crystal, space group, functional, result, measured
defect chalcopyrite HgIn2Te4, I-4, HSE, calculated least direct gap 1.30 eV, "band gap = 0.86 eV (defect chalcopyrite (uncertain), 298 K)"
ZrNbC2(10-14), #166, r²SCAN, adsorption energy of H by r2SCAN -0.14 eV; adsorption energy of OH by r2SCAN -0.542 eV; adsorption energy of H less that of OH by r2SCAN 0.41 eV, -
perovskite CaZrS3, -, "the study of doping limits (r²SCAN, against HSE06's band edges)", n-type doping limit below the conduction-band bottom -0.24 eV; p-type doping limit above the valence-band top 0.95 eV, -
GdBiS3, #161, "r²SCAN+rVV10, without spin-orbit coupling, averaged at 300 K, over all directions", mean hole mass 0.52 mₑ, -